DFT results

When CoV3O6 [R3] is calculated with r2SCAN+rVV10, the magnetic moment per atom is 0.20 μB per atom.

When MnZn2As2 [P-3m1] is calculated with r²SCAN, the magnetic moment per atom is 0.00 μB per atom.

We ran r²SCAN on Fe3Cr8S16 [I-42d] (remark: the magnetic order is undecided) and found that its magnetic moment per atom is 0.37 μB per atom.

We ran r2SCAN+rVV10 on MnTi2O4F3 [Pmmm] and found that its magnetic moment per atom is 0.40 μB per atom.

When Ag2O4Re [P3m1] is calculated with r²SCAN, the magnetic moment per atom is 0.00 μB per atom.

When C4MgNa2 [I-42d] is calculated with r²SCAN, the magnetic moment per atom is 0.00 μB per atom.

We ran HSE on Ba4Hf4Lu2O15 [P21] and found that its magnetic moment per atom is 0.00 μB per atom.

We ran r²SCAN on C4Lu3 [P4/mmm] and found that its magnetic moment per atom is 0.00 μB per atom.

When N4ThZn4 [P-3m1] is calculated with HSE, the magnetic moment per atom is 0.00 μB per atom.

When Cd5F5K2Na3O5 [P4mm] is calculated with r²SCAN, the magnetic moment per atom is 0.00 μB per atom.

When LiCl·6H2O [Fmm2] is calculated with r2SCAN+D3, the magnetic moment per atom is 0.00 μB per atom.

When O6Sr2VW [I4/m] is calculated with r2SCAN+U, the magnetic moment per atom is 0.00 μB per atom.

We ran GGA-PBEsol on GeLi2O5V [P4/nmm] and found that its magnetic moment per atom is 0.00 μB per atom.

When L-SbOF [Pnma] is calculated with r2SCAN+D4, the magnetic moment per atom is 0.00 μB per atom.

When Na3NiO4 [Pmn21] is calculated with r2SCAN+U, the magnetic moment per atom is 0.62 μB per atom.

We ran r2SCAN+rVV10 on NaTlSe2 [R-3m] and found that its magnetic moment per atom is 0.00 μB per atom.

We ran GGA-PBE on Mg2NbNi3Sb3 [I-4m2] and found that its magnetic moment per atom is 0.00 μB per atom.

We ran r2SCAN+rVV10 on CoCuH2O4 [Pm] and found that its magnetic moment per atom is 0.00 μB per atom.

We ran r2SCAN+rVV10 on Ag2Te [P212121] and found that its magnetic moment per atom is 0.00 μB per atom.

When BiCsO2 [C2/c] is calculated with r²SCAN, the magnetic moment per atom is 0.00 μB per atom.

We ran r²SCAN on F4ORb2V [P4mm] (remark: the magnetic order is undecided) and found that its magnetic moment per atom is 0.12 μB per atom.

When NOTe2Th2 [Immm] is calculated with r²SCAN, the magnetic moment per atom is 0.00 μB per atom.

We ran GGA-PBE on Li2TiN2 [P-3m1] and found that its magnetic moment per atom is 0.00 μB per atom.

When Mg3O7Ti2 [C2/m] is calculated with HSEsol, the magnetic moment per atom is 0.00 μB per atom.